Calculated properties

## Cu2Al2Te3Se (space group C2)
r²SCAN+rVV10 results
density: 5.22 g/cm³
energy above competing phases: 13 meV/atom
cohesive energy: 3.70 eV/atom

## Ca2ScNbO6 (space group P21/c)
DFT (r2SCAN) results
density: 4.28 g/cm³
energy above competing phases: -25 meV/atom
cohesive energy: 6.59 eV/atom

## Ti2CuAl5 (space group Pbam)
DFT (r2SCAN) results
density: 4.10 g/cm³
energy above competing phases: -35 meV/atom
cohesive energy: 4.36 eV/atom
states at Fermi level: 0.32 per eV per atom

## Zn2PN3 (space group Cmc21)
r²SCAN+rVV10 results
density: 5.44 g/cm³
energy above competing phases: -207 meV/atom
cohesive energy: 4.15 eV/atom

## SrAg4Cd (space group Cmmm)
DFT (r2SCAN) results
density: 7.85 g/cm³
energy above competing phases: -5 meV/atom
cohesive energy: 2.60 eV/atom
states at Fermi level: 0.38 per eV per atom

## Er2Ti2O7 pyrochlore
DFT (r2SCAN) results
density: 7.14 g/cm³
energy above competing phases: -8 meV/atom
expt.: density 7000 kg/m³

## Ti2VIn (space group Cmcm)
DFT (r2SCAN) results
density: 6.15 g/cm³
energy above competing phases: 22 meV/atom
cohesive energy: 4.27 eV/atom
states at Fermi level: 0.59 per eV per atom

## VNi5Cu2 (space group I4/mmm)
DFT (r2SCAN) results
density: 9.01 g/cm³
energy above competing phases: 21 meV/atom
cohesive energy: 4.54 eV/atom
states at Fermi level: 0.53 per eV per atom

## Ac5Ir2O12 (space group C2/m)
DFT (r2SCAN) results
density: 8.91 g/cm³
energy above competing phases: -24 meV/atom
cohesive energy: 6.24 eV/atom

## Cs2Li2TiO4 (space group P-1)
DFT (r2SCAN) results
density: 4.24 g/cm³
energy above competing phases: -14 meV/atom
cohesive energy: 4.71 eV/atom

## BaIn2P2 (space group P63/mmc)
r²SCAN+rVV10 results
density: 5.14 g/cm³
energy above competing phases: 6 meV/atom
cohesive energy: 3.69 eV/atom

## Pm2S3 (space group R-3c)
DFT (r2SCAN) results
density: 4.63 g/cm³
energy above competing phases: 57 meV/atom

## rutile FeF2 (space group P42/mnm)
DFT (r2SCAN) results
density: 4.33 g/cm³
energy above competing phases: -39 meV/atom
cohesive energy: 4.51 eV/atom
expt.: density 4.28 g/cm³ (rutile), cohesive energy 4.29 eV per atom (heats of formation)

## Tl12As (space group Im-3)
DFT (r2SCAN) results
density: 10.70 g/cm³
energy above competing phases: 37 meV/atom
cohesive energy: 2.12 eV/atom
states at Fermi level: 0.49 per eV per atom

## monoclinic PdSe2
DFT (r2SCAN) results
density: 6.96 g/cm³
energy above competing phases: -36 meV/atom
cohesive energy: 3.37 eV/atom
expt.: PdSe2 (distorted pyrite-type orthorhombic, Pbca): density 6.77 g/cm³

## Cd2ZnS3 (space group Imm2)
DFT (r2SCAN) results
density: 4.60 g/cm³
energy above competing phases: 12 meV/atom
cohesive energy: 2.92 eV/atom

## Ti3Si (space group P42/n)
DFT (r2SCAN) results
density: 4.35 g/cm³
energy above competing phases: 8 meV/atom
cohesive energy: 5.21 eV/atom
states at Fermi level: 0.69 per eV per atom

## MnAs2O6 (space group P-31m)
DFT (r2SCAN) results
density: 5.32 g/cm³
energy above competing phases: -15 meV/atom
cohesive energy: 4.42 eV/atom

## PtSc2O4 (space group I4/mmm)
DFT (r2SCAN) results
density: 7.11 g/cm³
energy above competing phases: 421 meV/atom
states at Fermi level: 0.17 per eV per atom

## Sr3GaN3 (space group P63/m)
r²SCAN+rVV10 results
density: 4.70 g/cm³
energy above competing phases: -27 meV/atom
cohesive energy: 4.18 eV/atom
expt.: density 4.616 g/cm³ (hexagonal, 235 K, X-ray density)

## CuBS2 (space group I-42d)
DFT (r2SCAN) results
density: 4.09 g/cm³
energy above competing phases: -16 meV/atom
cohesive energy: 4.44 eV/atom

## PrGeO (space group R-3m)
DFT (r2SCAN) results
density: 6.30 g/cm³
energy above competing phases: -51 meV/atom

## Cu2BeSiTe4 (space group I-4)
r²SCAN+rVV10 results
density: 5.67 g/cm³
energy above competing phases: 6 meV/atom
cohesive energy: 3.57 eV/atom

## Cu2ZnGeSe2S2 (space group C2)
DFT (r2SCAN) results
density: 5.04 g/cm³
energy above competing phases: 12 meV/atom
cohesive energy: 3.51 eV/atom

## V3Mo3Si2 (space group R32)
DFT (r2SCAN) results
density: 7.58 g/cm³
energy above competing phases: -23 meV/atom
cohesive energy: 5.54 eV/atom
states at Fermi level: 0.38 per eV per atom

## Li2WS4 (space group I-42m)
vdW-DF-cx results
density: 3.20 g/cm³
energy above competing phases: 151 meV/atom

## Cu2SiTe3 (space group Imm2)
DFT (r2SCAN) results
density: 5.72 g/cm³
energy above competing phases: 25 meV/atom
cohesive energy: 3.32 eV/atom
states at Fermi level: 0.12 per eV per atom
expt.: Cu2SiTe3 (cubic or tetragonal): density 5.47 g/cm³ (300 K)

## PtTe5 (space group P2/m)
DFT (r2SCAN) results
density: 7.65 g/cm³
energy above competing phases: 43 meV/atom
cohesive energy: 3.01 eV/atom
states at Fermi level: 0.23 per eV per atom

## La2Te (space group R-3m)
DFT (r2SCAN) results
density: 5.79 g/cm³
energy above competing phases: 156 meV/atom
cohesive energy: 4.44 eV/atom
states at Fermi level: 0.56 per eV per atom

## Nb2BC (space group Cmcm)
DFT (r2SCAN) results
density: 7.52 g/cm³
energy above competing phases: 33 meV/atom
cohesive energy: 7.40 eV/atom
states at Fermi level: 0.34 per eV per atom

## Rb4Hf3S14 (space group C2/c)
r²SCAN+rVV10 results
density: 4.02 g/cm³
energy above competing phases: -11 meV/atom
cohesive energy: 4.46 eV/atom

## Au3Pb (space group I4/mmm)
DFT (r2SCAN) results
density: 16.27 g/cm³
energy above competing phases: 96 meV/atom
cohesive energy: 3.20 eV/atom
states at Fermi level: 0.26 per eV per atom